Formula  System  Theory  Remark  Result
bare Ta(110) substrate  ordered monolayer of the sulfonic acid C18H38O3S (R-SO3H → RSO3* + ½ H2, R = octadecyl), 2-molecule cell, 5.21 molecules/nm²  BEEF-vdW on rev-vdW-DF2 geometries  this kind of calculation missed its lab check; such changes were mostly too negative  work function change upon coating -3.00 eV
bare Ir(111) substrate  ordered monolayer of the alcohol C8H18O (R-OH → RO* + ½ H2, R = octyl), 2-molecule cell, 4.49 molecules/nm²  rev-vdW-DF2  this kind of calculation missed its lab check; such changes were mostly too negative  work function change upon coating -1.07 eV
bare Rh(111) substrate  ordered monolayer of the phosphonic acid C18H39O3P (R-PO(OH)2 → RPO3H* + ½ H2, R = octadecyl), 2-molecule cell, 4.6 molecules/nm²  optB88-vdW on rev-vdW-DF2 geometries  this kind of calculation missed its lab check; such changes were mostly too negative; noisy by about 0.05 eV  work function change upon coating -1.48 eV
pristine (110) face of NiAl  ordered monolayer of the alcohol C18H38O (R-OH → RO* + ½ H2, R = octadecyl), 1-molecule cell, 4.33 molecules/nm²  BEEF-vdW on rev-vdW-DF2 geometries  this kind of calculation missed its lab check; such changes were mostly too negative  work function change upon coating -1.86 eV
bare Ag(111) substrate  ordered monolayer of the phosphonic acid C12H27O3P (R-PO(OH)2 → RPO3* + H2, R = dodecyl), 2-molecule cell, 3.97 molecules/nm²  optB88-vdW on rev-vdW-DF2 geometries  this kind of calculation missed its lab check; such changes were mostly too negative; noisy by about 0.05 eV  work function change upon coating 0.57 eV
pristine (0001) face of the α polymorph of Al₂O₃  ordered monolayer of the carboxylic acid C7HF5O2 (R-COOH → RCOO* + H*, R = pentafluorophenyl, H* on a surface anion), 1-molecule cell, 2.56 molecules/nm²  rev-vdW-DF2  this kind of calculation missed its lab check; such changes were mostly too negative  change in work function after coating, taken as the vacuum-level step with band bending neglected 0.11 eV
bare Nb(110) substrate  ordered monolayer of the phosphonic acid C6H7O3P (R-PO(OH)2 → RPO3H* + ½ H2, R = phenyl), 2-molecule cell, 5.21 molecules/nm²  r2SCAN+rVV10 on rev-vdW-DF2 geometries  this kind of calculation missed its lab check; such changes were mostly too negative; a packing that reacted further is lower, so the layer may not last  work function change upon coating -2.88 eV
uncovered (110) surface of SnO₂ with the rutile structure  ordered monolayer of the thiol C11H24S (R-SH → RS* + H*, R = undecyl, H* on a surface anion), 2-molecule cell, 3.11 molecules/nm²  BEEF-vdW on rev-vdW-DF2 geometries  this kind of calculation missed its lab check; sensitive to the slab's thickness; such changes were mostly too negative  change in work function after coating, taken as the vacuum-level step with band bending neglected -1.32 eV
pristine (110) face of RuAl  ordered monolayer of the thiol C11H22S (R-SH → RS* + ½ H2, R = undec-10-enyl), 2-molecule cell, 3.19 molecules/nm²  BEEF-vdW on rev-vdW-DF2 geometries  this kind of calculation missed its lab check; r2SCAN+rVV10's magnetism here may be an artefact; such changes were mostly too negative  work function change upon coating -0.83 eV
bare RuO2(110)  ordered monolayer of the thiol C18H38S (R-SH → RS* + H*, R = octadecyl, H* on a surface anion), 3.4 molecules per nm², 2 per cell  BEEF-vdW on rev-vdW-DF2 geometries  this kind of calculation missed its lab check; r2SCAN+rVV10's magnetism here may be an artefact; such changes were mostly too negative; without spin, though the layer may be magnetic  work function change upon coating -0.86 eV
bare Pt(111) substrate  ordered monolayer of the thiol C2H6S (R-SH → RS* + ½ H2, R = ethyl), 1-molecule cell, 5 molecules/nm²  BEEF-vdW on rev-vdW-DF2 geometries  this kind of calculation missed its lab check; such changes were mostly too negative  work function change upon coating -2.19 eV
bare AlN(10-10)  ordered monolayer of the thiol C12H23F3S (R-SH → RS* + H*, R = 12,12,12-trifluorododecyl, H* on a surface anion), 3.24 molecules per nm², 1 per cell  BEEF-vdW on rev-vdW-DF2 geometries  this kind of calculation missed its lab check; such changes were mostly too negative  change in work function after coating, taken as the vacuum-level step with band bending neglected 0.08 eV